With B3LYP-D4/C-PCM, we obtain for the second intermediate in the aqueous cleavage of the Ti-N bond of Ti(NH2)3-NHTi(NH2)3 (a cluster model of a nitrogen-rich nitride of Ti) by HO2⁻ (keeping its O-O bond) (3 further explicit waters, etchant at 1 mol/L, a path on which the metal first binds the new group; at this point: with the bond whole and a new group other than water on the metal) an internuclear distance of the scissile Ti–N bond to the leaving group of 2.161 Å.